Calculated properties

According to r²SCAN, the (111) surface of Mg2Pb (Fm-3m) (12.0 Å film) has a valence band maximum below the vacuum level of 3.39 eV.
According to LAK, a 2D slab of rhombohedral GeBi<sub>2</sub>Se<sub>2</sub>Te<sub>2</sub> (R3m) (1 layer) (remark: doubtful) has a valence band maximum below the vacuum level of 5.41 eV.
At the r²SCAN level, the (010) surface of ZnSiPAs (Cc) (11.6 Å film) shows a valence band maximum below the vacuum level of 5.60 eV.
According to DFT-LDA, the (11-20) surface of SnGe (R-3m) (4.3 Å film, hydrogen-capped) has a valence band maximum below the vacuum level of 5.08 eV.
According to GGA-PBEsol, the (001) scheelite ZrGeO<sub>4</sub> surface (7.9 Å film) has a valence band maximum below the vacuum level of 7.53 eV.
According to HSE, the (11-20) rhombohedral GaAl<sub>3</sub>As<sub>3</sub>Bi surface (R3m) (8.3 Å film) has a valence band maximum below the vacuum level of 5.17 eV.
At the DFT-LDA level, the (11-20) hexagonal ordered MgS<sub>0.25</sub>Se<sub>0.75</sub> surface (P-6m2) (8.9 Å film) shows a valence band maximum below the vacuum level of 5.66 eV.
At the RPBE level, the (0001) β-Si<sub>3</sub>N<sub>4</sub> surface (5.8 Å film) shows a valence band maximum below the vacuum level of 5.97 eV.
According to GGA-PBE, the (11-20) surface of KSn2AsBr2 (P-6m2) (4.2 Å film) has a valence band maximum below the vacuum level of 4.43 eV.
At the PBE+D2 level, a 2D slab of CdI2-type MgBr<sub>2</sub> (2 layers) shows a valence band maximum below the vacuum level of 7.32 eV.
At the DFT-LDA level, a sheet of In2SeS (R3m) (2 layers) (remark: doubtful) shows a valence band maximum below the vacuum level of 5.69 eV.
According to HSE06@PBE, a 2D slab of monoclinic ordered SnS<sub>1.5</sub>Se<sub>0.5</sub> (Pm) (1 layer) (remark: doubtful) has a valence band maximum below the vacuum level of 6.92 eV.
At the PBEsol+D3 level, the (110) zincblende GaN surface (F-43m) (4.8 Å film) shows a valence band maximum below the vacuum level of 5.63 eV. Experimentally, GaN (P63mc) has an ionisation energy of 7.5 eV (p-type; sum of electron affinity and band gap).
According to GGA-PBEsol, the (010) surface of CsRbCu2O4 (Amm2) (7.6 Å film) has a valence band maximum below the vacuum level of 3.68 eV.
At the HSE03 level, a 2D slab of 3R-MoSSe (R3m) (3 layers) (remark: doubtful) shows a valence band maximum below the vacuum level of 4.25 eV.
According to HSE06@PBE, a sheet of beta-InSe (P63/mmc) (2 layers) has a valence band maximum below the vacuum level of 6.04 eV.